Calculated properties

formula; case; theory; remark; elastic constant C44 [GPa]; elastic constant C55 [GPa]; elastic constant C66 [GPa]
polar orthorhombic (Pca21) HfO2 with La on 6.25% of the cation sites and Nb on 6.25% of the cation sites; (001) film at 0% biaxial strain, one quasi-random Hf28La2Nb2O64 cell, single domain, axis 1 the long one and 3 along the polarization as counted from fluorite; PBEsol; not checked against measurements; 85; 81; 120
polar orthorhombic HfO2 (space group 29) with a cation-site Ti fraction of 6.25%; biaxially strained (+1%) (111) film, one Hf30Ti2O64 special quasi-random supercell, monodomain state, direction 1 the long axis and direction 3 the polar axis, with P measured from fluorite; r2SCAN; not checked against measurements; 89; 68; 120
polar orthorhombic (Pca21) ZrO2 with Sc on 6.25% of the cation sites, compensating vacancies on 1.56% of the O sites and uncompensated vacancies on 1.56% of the O sites; stress-free, one quasi-random Zr30Sc2O62 cell, single domain, axis 1 the long one and 3 along the polarization as counted from fluorite; r²SCAN+rVV10; not checked against measurements; 79; 81; 111
yttrium-doped Hf0.5Zr0.5O2 in the polar Pca2_1 phase, Y on 12.5% of cation sites with compensating V_O on 3.12% of O sites; biaxially strained (-2%) (111) film, one Hf14Zr14Y4O62 special quasi-random supercell, monodomain state, direction 1 the long axis and direction 3 the polar axis, with P measured from fluorite; r²SCAN+rVV10; not checked against measurements; 77; 74; 103
polar orthorhombic (Pca21) ZrO2 with Y on 12.5% of the cation sites, Ce on 6.25% of the cation sites and compensating vacancies on 3.12% of the O sites; stress-free, one quasi-random Zr26Y4Ce2O62 cell, single domain, axis 1 the long one and 3 along the polarization as counted from fluorite; r2SCAN; "not checked against measurements; the polar phase is strongly distorted"; 63; 60; 79
calcium-doped Hf0.5Zr0.5O2 in the polar Pca2_1 phase, Ca on 3.12% of cation sites with compensating V_O on 1.56% of O sites; biaxially strained (-2%) (111) film, one Zr16Hf15CaO63 special quasi-random supercell, monodomain state, direction 1 the long axis and direction 3 the polar axis, with P measured from fluorite; PBEsol; not checked against measurements; 83; 85; 120
polar orthorhombic ZrO2 (space group 29) with a cation-site Ce fraction of 6.25%; biaxially strained (+1%) (001) film, one Zr30Ce2O64 special quasi-random supercell, monodomain state, direction 1 the long axis and direction 3 the polar axis, with P measured from fluorite; r2SCAN; not checked against measurements; 80; 68; 101
scandium-doped HfO2 in the polar Pca2_1 phase, Sc on 12.5% of cation sites with compensating V_O on 3.12% of O sites; biaxially strained (-2%) (001) film, one Hf28Sc4O62 special quasi-random supercell, monodomain state, direction 1 the long axis and direction 3 the polar axis, with P measured from fluorite; r²SCAN+rVV10; not checked against measurements; 86; 84; 127
scandium-doped Hf0.5Zr0.5O2 in the polar Pca2_1 phase, Sc on 6.25% of cation sites with compensating V_O on 1.56% of O sites; biaxially strained (-1%) (111) film, one Hf15Zr15Sc2O63 special quasi-random supercell, monodomain state, direction 1 the long axis and direction 3 the polar axis, with P measured from fluorite; r²SCAN+rVV10; not checked against measurements; 88; 92; 127
charge-compensated Gd/Sc co-doped polar orthorhombic Hf0.5Zr0.5O2 (Pca2_1) with Gd on 6.25% and Sc on 6.25% of cation sites and vacancies on 3.12% of O sites; fully relaxed, one Hf14Zr14Gd2Sc2O62 special quasirandom structure (SQS), single-domain, x_1 along the long axis and x_3 along P, with P referenced to fluorite; HSE06; "not checked against measurements; the polar phase is strongly distorted"; 70; 52; 88
erbium-doped ZrO2 in the polar Pca2_1 phase, Er on 6.25% of cation sites with compensating V_O on 1.56% of O sites; biaxially strained (+2%) (111) film, one Zr30Er2O63 special quasi-random supercell, monodomain state, direction 1 the long axis and direction 3 the polar axis, with P measured from fluorite; LDA; not checked against measurements; 74; 60; 94
HfO2 in space group Pca2₁ (No. 29); film orientation (101), biaxial strain -3%, domain state: single, tensor axes: 1 = long axis, 3 = P direction from the fluorite reference; PBEsol; not checked against measurements; 99; 102; 150
Si-doped polar orthorhombic (Pca2_1) ZrO2 with Si on 3.12% of the cation sites and uncompensated vacancies on 1.56% of the O sites; fully relaxed, one Zr31SiO63 special quasirandom structure (SQS), single-domain, x_1 along the long axis and x_3 along P, with P referenced to fluorite; HSE06; not checked against measurements; 82; 72; 108
gadolinium-doped ZrO2 in the polar Pca2_1 phase, Gd on 6.25% of cation sites with compensating V_O on 1.56% of O sites; biaxially strained (0%) (111) film, one Zr30Gd2O63 special quasi-random supercell, monodomain state, direction 1 the long axis and direction 3 the polar axis, with P measured from fluorite; r²SCAN+rVV10; not checked against measurements; 75; 75; 110
lutetium-doped HfO2 in the polar Pca2_1 phase, Lu on 12.5% of cation sites with compensating V_O on 3.12% of O sites; fully relaxed, one Hf28Lu4O62 special quasirandom structure (SQS), single-domain, x_1 along the long axis and x_3 along P, with P referenced to fluorite; LDA; not checked against measurements; 76; 67; 106
gallium-doped Hf0.5Zr0.5O2 in the polar Pca2_1 phase, Ga on 6.25% of cation sites with compensating V_O on 1.56% of O sites; fully relaxed, one Hf15Zr15Ga2O63 special quasirandom structure (SQS), single-domain, x_1 along the long axis and x_3 along P, with P referenced to fluorite; LDA; not checked against measurements; 73; 71; 111